Tl2HgSiSe4 (space group I-42m), (1 0 0)-oriented surface, film 11.9 angstroms in thickness by r2SCAN+rVV10 -> IP 5.6 eV
MgPb2SnTe4 (space group P2/m) by HISS -> calculated widest band gap in the vicinity of the Fermi level 0.510 eV, calculated energy separation between the highest filled and lowest empty states 0.510 eV